First-principles data

formula; symmetry; system; method; remark; result
P diffusion along the Σ3 (112)[1-10] symmetric tilt grain boundary in bcc Mo; -; -; r²SCAN; this method missed its lab check; "energy of the substitutional P above the most stable state of P there 0.00 eV; energy of the pair of substitutional P and a vacancy on Mo sites above the most stable state of P there 2.33 eV; energy of the P interstitial or interstitialcy above the most stable state of P there 1.91 eV"
amorphous SiO2 with 1.4 free OH per nm²; -; reaction Si(HCOO)2* + HCOOH(g) → Si(HCOO)3* + H* (on O) at a top Si atom (originally bonded to 4 O), 1.45 nm² slab cell; RPBE//r2SCAN+rVV10; "not checked against measurements; a state is an ion pair, not a neutral adsorbed molecule; a state may be metastable; another Si also takes a fifth neighbour, which the equation doesn't show; one patch of a glass that a learned potential made; the site is in a strained three-membered ring; the surface is metastable, as it has a lower form"; reaction energy of the ligand's uptake 0.36 eV
scandium trialuminide; No. 221; L12 phase, uniaxially compressed along [100] with the remaining stresses relaxed to zero; GGA-PBEsol; -; "true compressive stress (at 0.8% compressive strain) 1.49 GPa; true compressive stress (at 2% compressive strain) 3.75 GPa; true compressive stress (at 4% compressive strain) 7.49 GPa; true compressive stress (at 6% compressive strain) 11.1 GPa; true compressive stress (at 8% compressive strain) 14.4 GPa; true compressive stress (at 10% compressive strain) 17.2 GPa"
polar orthorhombic (Pca21) HfO2 with Al on 3.12% of the cation sites and V on 3.12% of the cation sites; -; stress-free, one quasi-random Hf30AlVO64 cell, uniform polarization reversal with the polar and spacer layers swapping roles; LDA; "the same calculation in r2SCAN+rVV10 missed its lab check; real films switch at far lower fields"; "intrinsic coercive field from the path's steepest slope (forward) 15.8 MV/cm; intrinsic coercive field from the path's steepest slope (backward) 15.7 MV/cm"
Si–O bond cleavage in SiF3-OSi(OH)3 (a cluster model of SiO2) by H3PO4 in aqueous solution; -; microsolvated with 1 extra H2O, 1 mol·L⁻¹ etchant, associative (via adduct); ωB97M-V/SMD//B3LYP-D4; "this method missed its lab check; the change with temperature is unreliable"; "Gibbs energy barrier at 80 °C (largest rise from the reactants or any minimum reached first) 57.3 kJ/mol; log10 of the Eyring rate per bond in s⁻¹ (80 °C, 1 mol/L of etchant) 4.4; Gibbs energy barrier at 160 °C (largest rise from the reactants or any minimum reached first) 73.8 kJ/mol; log10 of the Eyring rate per bond in s⁻¹ (160 °C, 1 mol/L of etchant) 4.1"
α-quartz GeO2; P3121; vacancy of Ge, net spin 1 μB at charge -3 and 0 μB at charge -4; HSE; "one charge is never the lowest (negative U); an unsure charge correction; such values missed their lab check"; relaxation energy (charge -4, from the geometry of charge -3) 1.48 eV
β-Si3N4(0001) with 6.0 NH2 and 6.0 NH per nm²; -; etch step (*N)2(*NH)Si(OCH3) + H2O(g) → (*N)2(*NH)Si(OH) + CH3OH(g) (H2O replacing OCH3), 1.50 nm² cell; HSE06-D3(BJ)//r2SCAN+rVV10; "r2SCAN+rVV10 missed its lab check on barriers; a lower path may exist"; "activation barrier (from the adsorbed state) 2.57 eV; transition-state energy (relative to the separated reactants) 2.09 eV; reverse barrier (from the adsorbed products) 2.89 eV"
splitting of Ir(CH2CHCH)* into Ir* and CH2CHCH* on Al/Ir-terminated IrAl(110) precovered by 5.9 Al(CH3) per square nanometre; -; slab cell with a surface area of 1.02 nm²; rev-vdW-DF2; the saddle is mainly another motion than the bond's breaking; "Ir-C distance in the transition state (breaking bond) 4.22 Å; magnitude of the transition state's imaginary frequency (rigid slab) 17 cm-1; net Bader charge on the adsorbate in the transition state -2.68 e; zero-point correction to the forward barrier -0.06 eV"
wurtzite Al0.75Y0.25N(0001) thin-film capacitor with its top and bottom Ni(111) electrodes shorted together; -; 8 cation layers thick, ordered alloy with zigzag minority-cation chains, fcc Ni strained to match the film, abrupt interfaces, single domain, layers numbered from the interface the polarization points away from; r2SCAN+rVV10; not checked against measurements; "mean cation Bader charge in cation plane 7 2.28 e; mean cation Bader charge in cation plane 8 2.16 e"
amorphous indium gallium zinc oxide (In:Ga:Zn = 1:2:1 in atomic ratio) with interstitial hydrogen; -; sample average; HSE06 (relaxed in HSE06) + transition-state theory with r2SCAN prefactors; "a learned potential made the glass; the activation energy is too high, to judge by measurements"; "log10 of the defect's diffusivity in cm²/s (charge +1, at 100 °C) -17.9; log10 of the defect's diffusivity in cm²/s (charge +1, at 200 °C) -14.4; log10 of the defect's diffusivity in cm²/s (charge +1, at 300 °C) -12.2; log10 of the defect's diffusivity in cm²/s (charge +1, at 400 °C) -10.6"
copper; No. 225; P adatom on the (111) surface, P* in the middle of the terrace (CN = 4 to terrace Cu), one adsorbate per 7.6 Å step length, non-reconstructed (332) vicinal slab, 11.7 Å terraces, close-packed B-step with a triangular microfacet; GGA-PBEsol; not checked against measurements; energy relative to its best terrace site 0.07 eV
low-density a-InGaZnO4 (ρ = 4.75 g/cm³); -; "O atom (neighbours Ga at 1.77 Å (which has 4 O), Ga at 1.79 Å (4 O); 2.46 Å from the defect) at an O vacancy (charge 0; the missing O was bonded to 1 In, 2 Ga and 1 Zn; nearest metals Ga at 1.6 Å, In at 2.1 Å, Ga at 2.2 Å, Zn at 2.5 Å and Ga at 2.9 Å)"; r2SCAN with half a core hole; "such values missed their lab check; a learned potential made the glass"; "shift of the onset of the O K-edge absorption (relative to the same atom without the defect) -1.20 eV; shift of the centroid of the O K-edge absorption (relative to the same atom without the defect) -0.34 eV"
clean (100) surface of MgO following HBr adsorption to a coverage of 2.8 molecules/nm²; -; 1.41 nm² slab cell; r2SCAN+rVV10; "a rebuilt layer, which a real surface needn't reach; from a provisional projection"; mean Br-Mg bond order ICOBI (added Br bonded to 2 Mg) 0.20
amorphous Ga2O3; -; O atom (bonded to 3 Ga at 1.85 to 1.89 Å), defect-free, quenched sample 5; r2SCAN with semicore states; "such values missed their lab check; a learned potential made the glass"; quadrupole coupling C_Q of ¹⁷O 5.62 MHz
gas-phase dissociative ionization e⁻ + TeH(NHtBu) → Te(NHtBu)⁺ + H + 2 e⁻; -; -; ωB97M-V//ωB97X-D3(BJ); "not checked against measurements; a ground state's spin is unsure; spin-contaminated"; thermochemical threshold energy at 0 K 10.05 eV
excess fluorine atom in a-W2C; -; averaged over supercells, no ZPE correction; PBEsol on rescaled r2SCAN geometries; "not checked against measurements; the glass itself settled at a site, which makes this unsure; a most stable site has a host atom moved to another place, and a lower one may have been missed; the search's rougher settings may have chosen the wrong site or path; a learned potential made the glass"; solution energy at the most stable site (per atom, from F2 gas) -1.77 eV
c-[C(CH2CH3)CH2CH2CH2CH] adsorbed on Ni2Al3(10-11) with Al termination; -; -; rev-vdW-DF2; this method missed its lab check on binding energies; "harmonic free energy of adsorption at 10 Pa (200 °C) -0.23 eV; harmonic free energy of adsorption at 10 Pa (300 °C) 0.06 eV; harmonic free energy of adsorption at 10 Pa (400 °C) 0.34 eV"
wurtzite GaN; P63mc; Sn on Ga's site next to a vacancy of Ga, charge +1, spin 3/2, about Cs symmetry, nucleus: Ga with 4 N at 1.93 to 1.94 Å, 1.94 Å from the atom with the most spin, mean of 2 alike; HSE; the ground state is unsure; "quadrupole coupling eQVzz/h of ⁶⁹Ga 9.85 MHz; field-gradient asymmetry η 0.19; net spin on the atom (in its Voronoi cell) -0.001 electrons; net s spin on the atom (in its PAW sphere) -0.006 electrons; net p spin on the atom (in its PAW sphere) -0.010 electrons; net d spin on the atom (in its PAW sphere) 0.010 electrons"
cobalt incorporated on aluminum sites at the Σ9 symmetric tilt GB (plane (221), rotation axis [1-10]) in CsCl-type NiAl; -; solute coverage 1.35 atoms/nm²; GGA-PBEsol; "not checked against measurements; a lower structure may exist"; segregation energy from the same sort of site in bulk NiAl (negative if bound) (most stable site) -0.29 eV
gaseous BCl(PH3); -; name: chloro(phosphine)boron; binary-encounter-Bethe (BEB) theory on G0W0 levels//ωB97X-D3(BJ); "not checked against measurements; a ground state's spin is unsure"; "electron-impact ionization rate coefficient (Maxwellian electrons, kT = 2 eV) 3.6e-16 m³/s; electron-impact ionization rate coefficient (Maxwellian electrons, kT = 3 eV) 2.8e-15 m³/s; electron-impact ionization rate coefficient (Maxwellian electrons, kT = 5 eV) 1.7e-14 m³/s; electron-impact ionization rate coefficient (Maxwellian electrons, kT = 10 eV) 8.3e-14 m³/s"
surface reaction HfI4* + H* ⟶ HfI3* + HI* on the Hf/N-terminated HfN(100) slab; -; -; harmonic transition-state theory on optB88-vdW//rev-vdW-DF2; "the same calculation in rev-vdW-DF2 missed its lab check on barriers; freeing the products takes more than this barrier; a reactant or product has no intact minimum"; "log10 of the forward rate constant in s⁻¹ (200 °C, per site at unit coverages) -15.2; log10 of the forward rate constant in s⁻¹ (300 °C, per site at unit coverages) -10.2; log10 of the forward rate constant in s⁻¹ (400 °C, per site at unit coverages) -6.6"
second transition state in the aqueous oxidation of the Si-H bond of Si(OSiH3)(SiH3)2-H (a cluster model of silicon's native oxide) by H2O2 with NH3; -; "3 further explicit waters, etchant at 1 mol/L, its parts already together, multistep oxidation; at this point: H-O forms, Si-H breaks, O-O breaks and H transfer"; B3LYP-D4/C-PCM; -; "Si-H distance (bond to the leaving group) 1.629 Å; magnitude of the imaginary frequency 649 cm-1"
reaction Si2H6* → 2 SiH3* on Rh(211) precovered with 1.7 hfac per nm²; -; 1.78 nm² cell, hfac: hexafluoroacetylacetonate; optB88-vdW//rev-vdW-DF2; "not checked against measurements; an adsorbed state may be short-lived; only a state on top of the layer, and a chemisorbed one may have been missed; it may split as it lands; the layer has a lower arrangement that the search missed; the search may have missed a lower arrangement of the layer"; reaction energy (each species adsorbed separately) -4.19 eV
surface reaction CCHCHC(O)CCHCHC_ads → CCHCHCCO_ads + CHCHC_ads over Pt(111); -; -; harmonic transition-state theory on rev-vdW-DF2; this method missed its lab check on barriers; "log10 of the forward rate constant in s⁻¹ (200 °C) 1.4; log10 of the forward rate constant in s⁻¹ (300 °C) 3.7; log10 of the forward rate constant in s⁻¹ (400 °C) 5.3; log10 of the backward rate constant in s⁻¹ (300 °C, per site at unit coverages) 0.5"
HfO2; Pca21; Si on Hf's site next to Ta on Hf's site, charge -1, C1 symmetry, atom: the defect's Si, with 3 O as neighbours; RPBE at r2SCAN's lattice; -; single-atom (Einstein) wavenumber (stiffest axis, with all other atoms held) 413 cm-1
(Sr, Zr)-codoped w-GaN with Sr on 8.33% and Zr on 8.33% of cation sites; -; zero stress, one Ga40Sr4Zr4N48 special quasirandom structure (SQS); r²SCAN; not checked against measurements; electromechanical coupling kt² 2.1 %
indium phosphide; -; Cu-for-In substitution (CuIn), total magnetic moment 1 μB for q = -1 and 0 μB for q = -2; HSE; such values missed their lab check; "relaxation energy (charge -1, from the geometry of charge -2) 0.12 eV; Huang Rhys factor (charge -1, from the geometry of charge -2) 8.1; effective phonon energy (charge -1, along the -1/-2 configuration coordinate) 13 meV; relaxation energy (charge -2, from the geometry of charge -1) 0.13 eV; Huang Rhys factor (charge -2, from the geometry of charge -1) 8.4; effective phonon energy (charge -2, along the -1/-2 configuration coordinate) 13 meV"
reaction NiCp(NO)(g) + 6/5 SiH3Cl(g) → NiSi(s) + 4/5 CpH(g) + 1/5 SiCl2(g) + CO(g) + 4/5 HCl(g) + NH3(g); -; -; optB88-vdW//rev-vdW-DF2; this method missed its lab check, putting depositions too far uphill; "electronic reaction energy -1.86 eV; reaction free energy with each gas at 1 bar (200 °C) -2.83 eV; reaction free energy with each gas at 1 bar (300 °C) -3.06 eV; reaction free energy with each gas at 1 bar (400 °C) -3.29 eV"
V_N + Cl near the Si3N4/Si(001) interface; -; located in Si, interface 1 at a distance of 0.1 Å; HSE; "one site in one model; the defect moves or rebonds away from this site"; "net spin moment (charge state 0) 0.00 μB; length of the Cl atom's shortest bond, to Si (charge state 0) 2.097 Å; intrinsic atomic orbital (IAO) charge of the Cl atom (charge state 0) -0.27 e"
3C-SiC (F-43m) with V on 3.12% of the Si sites (1.5×10²¹ cm⁻³); -; periodic array of neutral dopants, at the undoped r2SCAN lattice, site symmetry -42m, no spin-orbit coupling; LAK on r2SCAN geometries; "not checked against measurements; another form is close in energy, and other methods may prefer it; other states lie between the host-like edges"; calculated gap between the doped cell's filled and empty bands (at the sampled k-points) 0.746 eV
TiB2; P6/mmm; Cr migration by the vacancy mechanism, on Ti's site, paired with a vacancy of Ti; optB86b-vdW on r2SCAN geometries; "not checked against measurements; may not be converged with the cell's size"; solute-vacancy binding energy (positive if they attract) 0.48 eV
adsorbate-free wurtzite-structure ZnO(10-10); -; ordered monolayer of the amine C8H19N (R-NH2 → RNH2*, R = octyl), 3.98 molecules/nm², 2 per cell; BEEF-vdW on rev-vdW-DF2 geometries; not checked against measurements; reaction energy per molecule (from the uncoated surface and the gas, negative if favourable) -1.55 eV